DFT results

gallium(III) oxide in R3m, no. 160, on the lattice of Al2O3
functional: DFT (PBE)
mean distance to the nearest neighbour: 1.883 Å
mean distance from the Ga site to its first shell of neighbours: 1.923 Å

silver indium tungstate in P2/c, no. 13, -2.4% biaxial strain in the (001) plane, other dimensions held
functional: DFT (r2SCAN)
mean distance to the nearest neighbour: 1.895 Å
shortest distance from W to its first shell of neighbours: 1.742 Å
longest distance from W to its first shell of neighbours: 2.185 Å

Fe3NiB4 in Imm2, -3% uniaxial strain along [001], other dimensions held
functional: DFT (PBEsol)
mean distance to the nearest neighbour: 1.908 Å
shortest distance from Ni to its first shell of neighbours: 2.029 Å
longest distance from Ni to its first shell of neighbours: 2.119 Å

CdHgSe2 in P-4m2, on the lattice of ZnHgSe2
functional: DFT-LDA
mean distance to the nearest neighbour: 2.517 Å
mean distance from the Cd site to its 4 nearest neighbours: 2.511 Å

CsPbI3 in Pm-3m, on the lattice of CsPbBr3
functional: DFT (PBE)
mean distance to the nearest neighbour: 3.246 Å
mean distance from the I site to its 2 nearest neighbours: 2.997 Å

Sn3SiO8 in Pmmm, +2% biaxial strain in the (010) plane, other dimensions held
functional: DFT (PBE)
mean distance to the nearest neighbour: 1.991 Å
shortest distance from Si to its first shell of neighbours: 1.868 Å
longest distance from Si to its first shell of neighbours: 1.983 Å

ReV3S6Se2 in P3m1, no. 156, on the lattice of Mo3ReS6Se2
functional: PBE+D3(BJ)
mean distance to the nearest neighbour: 2.381 Å
mean distance from the V site to its 6 nearest neighbours: 2.371 Å

AlSi2C6 in C222, on the lattice of AlSi2O6
functional: DFT (PBEsol)
mean distance to the nearest neighbour: 1.729 Å
mean distance from the C site to its 2 nearest neighbours: 1.621 Å

intermetallic MnFeNi in I4mm, no. 107, +1.5% biaxial strain in the (001) plane, other dimensions held
functional: DFT (PBEsol)
remark: doubtful
mean distance to the nearest neighbour: 2.453 Å
shortest distance from Ni to its first shell of neighbours: 2.468 Å
longest distance from Ni to its first shell of neighbours: 2.499 Å

Pd2HfTe4Se2 in P3m1, no. 156, +1.6% biaxial strain in the (0001) plane, other dimensions held
functional: PBE+D3(BJ)
mean distance to the nearest neighbour: 2.706 Å
shortest distance from Hf to its first shell of neighbours: 2.884 Å
longest distance from Hf to its first shell of neighbours: 2.892 Å

rock-salt hafnium monocarbide in Fm-3m, no. 225, -3% uniaxial strain along [001], other dimensions held
functional: DFT (PBE)
mean distance to the nearest neighbour: 2.259 Å
shortest distance from C to its first shell of neighbours: 2.259 Å
longest distance from C to its first shell of neighbours: 2.328 Å

Sn2SO5 in C2/m, no. 12, on the lattice of Pb2SO5
functional: DFT (r2SCAN)
mean distance to the nearest neighbour: 1.769 Å

Sn4SSe2Te in Pm, no. 6, on the lattice of Ge4SSe2Te
functional: rev-vdW-DF2
mean distance to the nearest neighbour: 2.718 Å
mean distance from the Sn site to its 3 nearest neighbours: 2.765 Å

WTeMo2O12 in Cm, no. 8, -1.5% biaxial strain in the (001) plane, other dimensions held
functional: DFT (PBEsol)
mean distance to the nearest neighbour: 1.807 Å
shortest distance from W to its first shell of neighbours: 1.778 Å
longest distance from W to its first shell of neighbours: 2.097 Å

Rb2CaH4 (rubidium calcium hydride) in I4/mmm, no. 139, -3% biaxial strain in the (110) plane, other dimensions held
functional: DFT (r2SCAN)
mean distance to the nearest neighbour: 2.388 Å
shortest distance from Rb to its first shell of neighbours: 2.779 Å
longest distance from Rb to its first shell of neighbours: 3.174 Å

NbSnSe4, sheet, on the lattice of NbSnS4
functional: DFT (PBE)
mean distance to the nearest neighbour: 2.618 Å
height between the outermost atoms: 3.272 Å
mean distance from the Se site to its 3 nearest neighbours: 2.667 Å